First-principles data

r²SCAN + spin-orbit coupling run on C8H17NO8 in P-1, #2 finished: magnitude of the valence-band spin splitting = 0.00 meV, k-linear spin-splitting coefficient of the valence band = 0.00 eV Å, conduction-electron spin splitting = 0.00 meV, spin-splitting coefficient αCB = 0.00 eV Å
r²SCAN + spin-orbit coupling run on C7H7N3O in P2_1/c, #14 finished: magnitude of the valence-band spin splitting = 0.00 meV, k-linear spin-splitting coefficient of the valence band = 0.00 eV Å, conduction-electron spin splitting = 0.00 meV, spin-splitting coefficient αCB = 0.00 eV Å
r²SCAN + spin-orbit coupling run on H1 O8 Se2 Tl3 in Cm, #8 finished: magnitude of the valence-band spin splitting = 0.00 meV, conduction-electron spin splitting = 43 meV
r²SCAN + spin-orbit coupling run on C17H14O2 in Cc, #9 finished: magnitude of the valence-band spin splitting = 0.00 meV, conduction-electron spin splitting = 0.00 meV
r²SCAN + spin-orbit coupling run on C10H10O5Pb in P-1, #2 finished: magnitude of the valence-band spin splitting = 0.00 meV, k-linear spin-splitting coefficient of the valence band = 0.00 eV Å, conduction-electron spin splitting = 0.00 meV, spin-splitting coefficient αCB = 0.00 eV Å
r²SCAN + spin-orbit coupling run on Cs1 Li1 O3 Ti1 in Cmcm, #63 finished: magnitude of the valence-band spin splitting = 0.00 meV, k-linear spin-splitting coefficient of the valence band = 0.00 eV Å, conduction-electron spin splitting = 0.00 meV, spin-splitting coefficient αCB = 0.00 eV Å
r²SCAN + spin-orbit coupling run on half-Heusler NbIrSn finished: magnitude of the valence-band spin splitting = 0.00 meV, conduction-electron spin splitting = 0.00 meV
r²SCAN + spin-orbit coupling run on Rb3LaBr6 in P21/c finished: magnitude of the valence-band spin splitting = 0.00 meV, k-linear spin-splitting coefficient of the valence band = 0.00 eV Å, conduction-electron spin splitting = 0.00 meV, spin-splitting coefficient αCB = 0.00 eV Å